Simulation summary

| crystal | space group | case | method | remark | result | observed |
|---|---|---|---|---|---|---|
| RbLuPo2 | R-3m | - | PBEsol | doubtful: it relaxed to a cell whose proportions differ from the given one's by over 8% | volume per atom 37.5 Å³/atom | - |
| delafossite LaCuO2 | R-3m | - | evGW0@PBEsol | - | calculated VBM–CBM gap 3.77 eV | - |
| Sc2ZrAl5 | #139 | - | r2SCAN | - | length of lattice vector a 4.105 angstrom; unit-cell parameter c 17.19 angstrom; ρ_calc 3.625 g/cm3; mean NN distance 2.864 angstrom; minimum atomic pair distance r_min 2.851 angstrom | - |
| Cd3Zn2S5 | Cm | - | Stillinger-Weber (force field) | - | volume per atom 22.7 Å³/atom | - |
| CaZnGe | #157 | neutral Zn on the Ge site (Zn_Ge) (3-fold site), 27-atom supercell, elemental reference states | r2SCAN+D3(BJ)+SOC | - | E_form 1.54 eV | - |
| NiCuIn3 | #156 | - | PBEsol | - | electronic density of states near the Fermi level (within about 0.4 eV) 0.264 states/eV per atom | - |
| Ge2Si (100) surface | #10 | H-capped slab of thickness 10.3 Å | HSE12s | - | calculated VBM–CBM gap 1.84 eV | - |
| pyrope (Mg3Al2Si3O12) | - | neutral Al on the Si site (Al_Si), supercell size: 80 atoms | SOGGA11-X | - | calculated max. energy gap near E_F 7.372 eV; calculated energy gap between occupied and unoccupied states 1.623 eV; net μ_spin per cell 1 μ_B; maximum local spin moment 0.181 μ_B | undoped Mg3Al2Si3O12 (pyrope, Ia-3d): band gap 8.7 eV (300 K, normal-incidence specular reflectance) |
| Li3UO4 | I4/mmm | (100) surface, 8.9 Å film | PBEsol+U | - | net spin moment 0.12 Bohr magnetons per atom | - |
| CaSO4 (anhydrous calcium sulfate) | #88 | substitutional Ag impurity at the Ca site (Ag_Ca), site fraction 1/8 | r2SCAN | - | substitution energy E_sub 8.63 eV | - |
| Hf3ZrS4Te4 | Pm | sheet, 1 layer | rev-vdW-DF2 | - | enthalpy of formation -1.19 eV atom⁻¹ | - |
| MgY3Ir3Zn2 | Amm2 | (010) surface, 6.1 Å film | PBEsol | - | E_surf 1.60 J/m2 | - |
| Fe5Sn | #12 | - | PBEsol | - | enthalpy of formation 0.05 eV atom⁻¹ | - |
| CaScSe2 | R-3m | (11-20) surface, 7.9 Å film | HSE06 | - | work function Φ 2.56 eV | - |
| Rh2AgSn4 (10-11) surface | #166 | film thickness 7.3 Å | HSE06 | - | work function Φ 4.31 eV | - |
| Ca3AuAl3Ge2 | #157 | neutral interstitial B atom (B_i), 27-atom supercell, elemental reference states | HSE06 | doubtful: it includes the strain energy of another functional's geometry | E_form 2.30 eV | - |
| BS2 (boron disulfide) | #14 | substitutional C impurity at the B site (C_B) (site 2 of 2), site fraction 1/8 | r2SCAN+D3(BJ)-ATM | - | net μ_spin per cell 1 μ_B; maximum local spin moment 0.233 μ_B | - |
| BaSrPt | #216 | - | PBEsol | - | minimum optical phonon frequency ω_min at the Γ point (imaginary modes negative) 80.56 cm-1 | - |
| RbCaCl3 (rubidium calcium trichloride) | #127 | (100) surface plane, film thickness 11.1 Å | HSE06 | - | valence band maximum below the vacuum level 7.99 eV | - |
| MgFeAlO4 | #74 | neutral Al on the Mg site (Al_Mg), supercell size: 28 atoms | PBEsol | doubtful | net μ_spin per cell 0.001 μ_B; maximum local spin moment 3.853 μ_B | - |
| AuO | #88 | substitutional S impurity at the O site (S_O), site fraction 1/16 | HSE06 | - | calculated max. energy gap near E_F 1.174 eV; calculated energy gap between occupied and unoccupied states 1.174 eV | - |
| Sc3CuAl2 | #123 | - | HSE06 | - | electronic density of states near the Fermi level (within about 0.2 eV) 0.463 states/eV per atom | - |
| YAlCO (11-20) surface | #166 | film thickness 5.2 Å | HSE06 | - | calculated VBM–CBM gap 1.00 eV | - |
| CaMg2Y3 | P4/mmm | (110) surface, 5.3 Å film | PBEsol | - | electronic density of states near the Fermi level (within about 0.2 eV) 1.337 states/eV per atom | - |